DFT results

| Formula | Symmetry | System | Theory | Remark | Result |
|---|---|---|---|---|---|
| amorphous In-Ga oxide (In:Ga = 1:5) | - | Ga atom (bonded to 4 O; 2.55 Å from the defect) at interstitial H (charge +1; as a hydroxyl; nearest metals Ga at 2.4 Å, Ga at 2.5 Å, Ga at 2.6 Å, In at 2.8 Å and Ga at 2.8 Å) | DFT (r2SCAN) | such values missed their lab check; a learned potential made the glass | nuclear quadrupole coupling constant C_Q of ⁷¹Ga 16.8 MHz; asymmetry ηQ of the quadrupole coupling tensor 0.82 |
| bare anatase TiO2(101) | - | Al atom (bonded to 2 C and Cl, and to O of the surface) of intact adsorbed AlMe2Cl, coverage 0.86 per nm² | r2SCAN ΔSCF on r2SCAN+rVV10 geometries | not checked against measurements | ΔBE(Al 2p3/2) vs. Al bonded to 2 C and Cl in AlMe2Cl(g) -2.09 eV; initial-state Al 2p3/2 CLS vs. Al bonded to 2 C and Cl in gas-phase AlMe2Cl -0.62 eV; final-state (screening) contribution to the Al 2p3/2 core-level shift relative to Al bonded to 2 C and Cl in gaseous AlMe2Cl -1.47 eV |
| gas-phase dissociation TeMe(NHtBu)⁺ → TeMe⁺ + NHtBu | - | - | ωB97M-V//ωB97X-D3(BJ) | not checked against measurements; the ion is at best metastable | dissociation energy at 0 K 3.19 eV |
| amorphous InGaZnO4 | - | reaction Ga-O + H2O → Ga-OH + H-O of one molecule with one Ga-O bond, at one 1.91 Å bond picked for a low transition state, with the attacked Ga bonded to 5 O, and the leaving O to 2 Ga and 1 In at angles of 104° and 105° to the bond | r2SCAN+rVV10 | barely checked against measurements; a learned potential made the glass; other bonds change too; probably about 0.2 eV too low, to judge by coupled cluster on molecules; the search is unsure in glasses with a metal; a higher saddle may lie on the way | relative TS energy ΔETS (w.r.t. the gas-phase reactant and guest-free glass) -0.34 eV |
| amorphous Ga2O3 | - | Ga atom (with a share of the trapped electrons; neighbours O at 1.89, 1.95 and 2.00 Å; nearest metal Ga at 2.48 Å; 1.83 Å from the defect) at an O vacancy holding one H (charge -1; as H on metal; the missing O was bonded to 3 Ga; nearest metals Ga at 1.5 Å, Ga at 1.8 Å, Ga at 2.2 Å, Ga at 3.3 Å and Ga at 3.4 Å) | HSE06 on r2SCAN geometries | such values missed their lab check; a learned potential made the glass; metals trap two of the electrons; the sign means little, as η is near 1 | nuclear quadrupole coupling constant C_Q of ⁷¹Ga -17.6 MHz; asymmetry ηQ of the quadrupole coupling tensor 1 |
| monoclinic ZrO2 | - | complex formed by Zr-site Ga and O-site N (GaZr–NO), charge -1, spin 1/2, on the O site with 3 Zr at a mean 2.09 Å, about C1 symmetry, nucleus: Zr with 6 O at 2.05 to 2.30 Å and 1 N at 2.21 Å, 2.21 Å from the atom with the most spin | hybrid DFT (HSE06) | this charge is never the stable one; the isotropic part lacks core polarization | ⁹¹Zr anisotropic hyperfine coupling constant b (A∥ = a + 2b) 0.59 MHz |
| ordered Hf0.5Zr0.5O2 | Pc, No. 7 | complex formed by O-site N and Hf-site Sc (NO–ScHf), polar orthorhombic phase, Hf and Zr in alternate (001) planes, charge +3, spin 1/2, on the O site with 2 Hf and 1 Zr at a mean 2.11 Å, about C1 symmetry, nucleus: Sc with 6 O at 1.96 to 2.25 Å and 1 N at 2.29 Å, part of the defect, 2.29 Å from the atom with the most spin | PBEsol on HSE06 geometries | - | spin-up minus spin-down electron count in the atom's Voronoi cell 0.024 electrons |
| indium gallium oxide (amorphous, 2 In per 1 Ga) | - | O atom (bonded to 3 In; 3.66 Å from the defect) at interstitial H (charge +1; as a hydroxyl; nearest metals In at 2.6 Å, In at 2.8 Å, In at 2.8 Å, Ga at 3.3 Å and In at 3.6 Å) | HSE06 on r2SCAN geometries | such values missed their lab check; a learned potential made the glass; the sign means little, as η is near 1 | nuclear quadrupole coupling constant C_Q of ¹⁷O 3.43 MHz |
| a shorted capacitor of polar (Pca21) ZrO2 (001) between Mo(110) electrodes | - | 8 cation planes thick, bcc Mo strained to fit the film, abrupt single-domain model, polarization counted from cubic fluorite, with 1/2 O removed and 1/2 N added for each outermost cation at its top interface, polarized toward the top interface, planes counted from the interface that the polarization points away from | r2SCAN+rVV10 | not checked against measurements | DOS at the Fermi level in cation layer 1 0.10 per eV per cation; DOS at the Fermi level in cation layer 2 0.0072 per eV per cation; DOS at the Fermi level in cation layer 3 0.00045 per eV per cation; DOS at the Fermi level in cation layer 4 6.9e-05 per eV per cation; DOS at the Fermi level in cation layer 5 0.00028 per eV per cation; DOS at the Fermi level in cation layer 6 0.0035 per eV per cation |
| wurtzite ZnO | P63mc | Pd on Zn's site, charge -1, spin 1/2, about Cs symmetry, nucleus: O with 4 Zn at 1.96 to 1.99 Å, 3.25 Å from the atom with the most spin | hybrid DFT (HSE06) | - | p-projected spin magnetization within the atom's PAW sphere 0.005 electrons |
| slab of Si(111) in which every first-layer atom is bonded to one OH | - | etch step (*Si)3Si(OH) + H2O(g) + H2O(g) → (*Si)2Si(OH)2 + *SiH + H2O(g) (H2O breaking the Si-Si back bond, with a second H2O as the proton's relay), 1.15 nm² slab model | HSE06-D3(BJ)//r2SCAN+rVV10 with a ωB97M-V cluster correction | r2SCAN+rVV10 missed its lab check on barriers; a barrierless path may exist; a higher saddle may lie on the way; the saddle covers only a later part of the step | forward barrier from the adsorbed state 2.71 eV; relative TS energy (separated reactants = 0) 1.10 eV |
| vacancy on the C site near the SiO2-on-4H-SiC(1-100) interface | - | in 4H-SiC, d = 3.7 Å from interface 1, site CN = 4 (Si) | hybrid DFT (HSE06) | one site in one model; this method missed its lab check | Hubbard U of the defect level, U_eff, with q = +1 as the middle charge state 0.28 eV; Hubbard U of the defect level, U_eff, with q = 0 as the middle charge state 1.12 eV; Hubbard U of the defect level, U_eff, with q = -1 as the middle charge state 0.08 eV |